DFT results

Task: estimate the r²SCAN+rVV10 result for the reaction GeH3C4H9(g) → GeH2C4H9* + H* (dissociative adsorption) at the two atoms of one dimer (bare Si and bare Si) on clean Si(001)-(2×1) (2.36 nm² simulation cell) (remark: this method missed its lab check on barriers).
Answer: activation barrier relative to the adsorbed state 0.31 eV, E<sub>TS</sub> relative to separated reactants -0.54 eV and ΔE‡_rev 2.16 eV

Q: What does rev-vdW-DF2//r²SCAN+rVV10 give for the etch step (*O)2SiF2 + HF(g) → (*O)SiF3 + *OH (HF breaking the Si-O back bond, with a neighbouring group of the surface as the proton's relay) on amorphous SiO<sub>2</sub> with an OH coverage of 4.1 nm⁻² (1.45 nm² cell, Si site starting with 1.58 and 1.58 Å bonds to F and 1.59 and 1.61 Å bonds to O) (remark: r2SCAN+rVV10 missed its lab check on barriers; one patch of a glass that a learned potential made; one site of one small amorphous model; the surface is metastable, as it has a lower form)?
A: The activation barrier relative to the adsorbed state is 2.31 eV and the transition state energy with respect to the separated reactants is 1.73 eV.

Task: estimate the r²SCAN+rVV10 result for the reaction PH2* → PH* + H* (decomposition of an adsorbed fragment; the group's H moves to a surface Si atom that is two bonds from its site, and its P atom bonds to a surface Si atom that is two bonds from its site) at the two atoms of one dimer (Si-PH2 and Ge-H) on otherwise unpassivated Si(001)-(2×1) (2.36 nm² simulation cell) (remark: this method missed its lab check on barriers; a bare dimer is flat rather than buckled in some state; a spin crossing wasn't calculated; its electronic state is in doubt).
Answer: forward activation energy 0.95 eV and ΔE‡_rev 1.38 eV

Task: estimate the rev-vdW-DF2//r²SCAN+rVV10 result for the reaction O-H* + Hf(MeCp)2Me2 → O-Hf(MeCp)2Me* + CH4 (Hf(MeCp)2Me2 = dimethylbis(methylcyclopentadienyl)hafnium) at a full inhibitor layer of aniline (bound by aniline + OH* → C6H6N* + H2O; 4.2 per nm²) on amorphous HfO<sub>2</sub> with 6.7 OH/nm² (1.19 nm² periodic slab model) (remark: not checked against measurements; crowded by its periodic images; from a constrained structure, not a true saddle; one patch of a glass that a learned potential made).
Answer: activation energy from the adsorbed state 5.21 eV

Q: What does optB88-vdW//r²SCAN+rVV10 give for the reaction N-H* + hexyne → N-(hexyne·H)* (hexyne = 3-hexyne) on a-Si<sub>3</sub>N<sub>4</sub> with 4.3 NH<sub>2</sub>/nm² and 4.3 NH/nm² (1.16 nm² periodic slab model) (remark: r2SCAN+rVV10 missed its lab check on barriers; its edge-sharing tetrahedra may be unusually reactive; one patch of a glass that a learned potential made; the slab has a lower form)?
A: The activation energy from the adsorbed state is 1.88 eV and the E<sub>TS</sub> relative to the separated reactants is 0.99 eV.